Calculated properties

| compound | system | method | remark | vacuum level step across the film (positive-polarization side minus negative-polarization side) [eV] |
|---|---|---|---|---|
| a free-standing (001) film of 6 cation layers cut from polar orthorhombic (Pca21) HfO2 | polar axis c, 1×2 cell, with 1 × (F⁻ added on the positive face and O replaced by F on the negative face) per 52 Å² cell | r²SCAN+rVV10 | not checked against measurements | 0.44 |
| free-standing (011) slab of polar orthorhombic (Pca21) ZrO2 with 8 cation layers | polar axis [001], F-substituted surfaces, 3 O per 38 Å² on each face exchanged for 2 F apiece | r²SCAN+rVV10 | not checked against measurements | -0.36 |